r2SCAN+rVV10 predicts that a full inhibitor layer of 1-octanethiol (bound by OctSH → C8H17S* + ½ H2) on bare Mo(110) (1.54 nm² cell, 5.9 molecules per nm²) has a diameter of the largest hole left once the weakest-bound molecule is removed of 0.4 angstrom, a vdW surface coverage fraction of 1, a maximum opening diameter of 0.0 angstrom and an average height of each molecule's highest atom above the surface of 12.6 angstrom.